r2SCAN run on amorphous InGaZnO4 of low density (5.24 g/cm³), O atom (bonded to 1 In and 2 Ga; to 1 In, 2 Ga and 1 Zn without the defect; 3.62 Å from the defect) at an O vacancy holding one H (charge +1; as H on metal; the missing O was bonded to 2 In and 2 Zn; nearest metals Zn at 1.7 Å, In at 2.3 Å, Zn at 2.4 Å, In at 2.8 Å and Zn at 4.3 Å) (remark: not checked against measurements; a learned potential made the glass; includes a lasting rearrangement of the glass; without the cell's charged background, about 0.2 eV higher per unit of positive charge; with the core hole its sign may differ) finished: initial-state contribution to the O 1s binding energy shift from the average over O atoms in the defect-free film = 0.18 eV, initial-state chemical shift of the O 1s XPS binding energy from the same atom's defect-free value = -0.58 eV
r2SCAN+rVV10 run on a-SiO2 (4.1 OH/nm²), C atom (in a molecule with no bond to the surface; bonded to 3 H and C) of intact adsorbed EtCOOH, areal coverage of 0.69 per square nanometer (remark: one small patch, and a learned potential made the glass; the surface is metastable, as it has a lower form) finished: C–H bond length = 1.09 Å, bond length d(C-C) = 1.52 Å, vertical distance above the highest heavy atom of the adsorbate-free surface = -1.0 Å